DFT results

rVV10 run on SrCaAs2P4 in P1 (remark: doubtful: it includes the strain energy of another functional's geometry) finished: mixing enthalpy with respect to P-1 CaAsP2 and P-1 SrAsP2 = 6.350 meV/atom